{"compound": "PtIr2Os2", "space_group": "P3m1", "method": "r2SCAN", "calculated density [g/cm^3]": 22.21, "formation energy with respect to competing phases [meV per atom]": 48, "E_coh [eV atom⁻¹]": 7.19, "electronic DOS g(EF) [per eV per atom]": 0.92}
{"compound": "CsCuHfTe3", "space_group": "Cmcm", "method": "r2SCAN", "calculated density [g/cm^3]": 6.42, "formation energy with respect to competing phases [meV per atom]": -15, "E_coh [eV atom⁻¹]": 3.89, "electronic DOS g(EF) [per eV per atom]": 0.02}
{"compound": "Cu2Ba3H8", "space_group": "R-3m", "method": "r2SCAN", "calculated density [g/cm^3]": 4.83, "formation energy with respect to competing phases [meV per atom]": 3, "E_coh [eV atom⁻¹]": 2.98}
{"compound": "PbRhBa", "space_group": "P4/nmm", "method": "PBE", "calculated density [g/cm^3]": 8.05, "formation energy with respect to competing phases [meV per atom]": 43, "E_coh [eV atom⁻¹]": 3.88, "electronic DOS g(EF) [per eV per atom]": 1.47}
{"compound": "PtOs2W2", "space_group": "Cmcm", "method": "r2SCAN", "calculated density [g/cm^3]": 21.00, "E_coh [eV atom⁻¹]": 7.69, "electronic DOS g(EF) [per eV per atom]": 0.494}
{"compound": "Heusler GaHfCo2", "method": "r2SCAN", "calculated density [g/cm^3]": 11.14, "formation energy with respect to competing phases [meV per atom]": -72, "E_coh [eV atom⁻¹]": 5.12, "electronic DOS g(EF) [per eV per atom]": 0.24}
{"compound": "ordered Mg0.75Zn0.25O", "space_group": "Cmmm", "method": "r2SCAN", "calculated density [g/cm^3]": 4.47, "formation energy with respect to competing phases [meV per atom]": 24, "E_coh [eV atom⁻¹]": 4.86}
{"compound": "La2CoGe", "space_group": "Pmmn", "method": "r2SCAN", "calculated density [g/cm^3]": 6.47, "formation energy with respect to competing phases [meV per atom]": 145, "E_coh [eV atom⁻¹]": 4.56, "electronic DOS g(EF) [per eV per atom]": 0.63}
{"compound": "Ta3NiS6", "space_group": "P6_322", "method": "r2SCAN", "calculated density [g/cm^3]": 7.61, "formation energy with respect to competing phases [meV per atom]": -10, "E_coh [eV atom⁻¹]": 5.78, "electronic DOS g(EF) [per eV per atom]": 0.25}
{"compound": "AuLaAs2", "space_group": "Pnma", "method": "r2SCAN+rVV10", "calculated density [g/cm^3]": 8.99, "formation energy with respect to competing phases [meV per atom]": -3, "E_coh [eV atom⁻¹]": 4.48, "electronic DOS g(EF) [per eV per atom]": 0.13}
{"compound": "TaCu3Ba2O6", "space_group": "P6_3/mcm", "method": "r2SCAN", "calculated density [g/cm^3]": 5.76, "formation energy with respect to competing phases [meV per atom]": 74, "E_coh [eV atom⁻¹]": 5.55}
{"compound": "NbLiB2O6", "space_group": "P2_1", "method": "r2SCAN", "calculated density [g/cm^3]": 2.88, "E_coh [eV atom⁻¹]": 6.39}
{"compound": "MgK4Cl6", "space_group": "R-3c", "method": "r2SCAN+rVV10", "calculated density [g/cm^3]": 2.19, "formation energy with respect to competing phases [meV per atom]": -6, "E_coh [eV atom⁻¹]": 3.51}
{"compound": "tetragonal zirconium dihydride", "method": "r2SCAN+rVV10", "calculated density [g/cm^3]": 5.67, "formation energy with respect to competing phases [meV per atom]": -59, "E_coh [eV atom⁻¹]": 4.21, "electronic DOS g(EF) [per eV per atom]": 0.18, "experiment": "density = 5.61 g/cm³ (fct), cohesive energy = 4.19 eV per atom"}
{"compound": "MnBi2O6", "space_group": "P312", "method": "r2SCAN+U", "calculated density [g/cm^3]": 7.90, "formation energy with respect to competing phases [meV per atom]": 36}
{"compound": "CsCl-type cesium bromide", "space_group": "Pm-3m", "method": "r2SCAN+rVV10", "calculated density [g/cm^3]": 4.57, "E_coh [eV atom⁻¹]": 3.19, "experiment": "density = 4.43 g/cm³ (CsCl type), cohesive energy = 3.05 eV per atom (from formation heats)"}
{"compound": "BiLiTeO6", "space_group": "P312", "method": "r2SCAN+rVV10", "calculated density [g/cm^3]": 6.41, "formation energy with respect to competing phases [meV per atom]": 140, "E_coh [eV atom⁻¹]": 3.85}
{"compound": "LaNi4Al", "space_group": "Cmmm", "method": "r2SCAN", "calculated density [g/cm^3]": 7.58, "formation energy with respect to competing phases [meV per atom]": -17, "E_coh [eV atom⁻¹]": 4.76, "electronic DOS g(EF) [per eV per atom]": 0.37}
{"compound": "Tl2TeI6", "space_group": "P2_1/c", "method": "r2SCAN+rVV10", "calculated density [g/cm^3]": 5.97, "formation energy with respect to competing phases [meV per atom]": -33, "E_coh [eV atom⁻¹]": 2.20}
{"compound": "Na2Si2O5 (sodium disilicate)", "space_group": "P2_1/c", "method": "r2SCAN", "calculated density [g/cm^3]": 2.59, "formation energy with respect to competing phases [meV per atom]": -11, "E_coh [eV atom⁻¹]": 5.58, "experiment": "density = 2.6 g/cm³ (monoclinic)"}
{"compound": "Te (tellurium)", "space_group": "R-3m", "method": "r2SCAN+rVV10", "calculated density [g/cm^3]": 6.64, "E_coh [eV atom⁻¹]": 2.44, "electronic DOS g(EF) [per eV per atom]": 0.539, "experiment": "Te (P3121): cohesive energy = 47.6 kcal/mol; Te (hexagonal-rhombohedral, metallic, P3121): density = 6.24 g/cm³"}
{"compound": "Pt2YSi", "space_group": "Pnma", "method": "r2SCAN", "calculated density [g/cm^3]": 12.07, "formation energy with respect to competing phases [meV per atom]": -3, "E_coh [eV atom⁻¹]": 6.28, "electronic DOS g(EF) [per eV per atom]": 0.37}
{"compound": "PbZr3Si4O16", "space_group": "I-42d", "method": "r2SCAN+rVV10", "calculated density [g/cm^3]": 5.32, "formation energy with respect to competing phases [meV per atom]": 24, "E_coh [eV atom⁻¹]": 6.68}
{"compound": "Ir3Sn3B", "space_group": "P-62m", "method": "r2SCAN", "calculated density [g/cm^3]": 13.02, "formation energy with respect to competing phases [meV per atom]": 228, "E_coh [eV atom⁻¹]": 5.40, "electronic DOS g(EF) [per eV per atom]": 0.50}